With DFT-PBE, we obtain for TiTaOs2 [Fm-3m] a magnetic moment of 0.00 μB/atom.

Calculations on AgAuTe [Cmcm] with r2SCAN+D4 yield a magnetic moment of 0.00 μB/atom.

With r2SCAN+rVV10, we obtain for BaIn2Sb2 [P63/mmc] a magnetic moment of 0.00 μB/atom.

With r2SCAN+rVV10, we obtain for Ca2ZnH2 [I4/mmm] a magnetic moment of 0.00 μB/atom.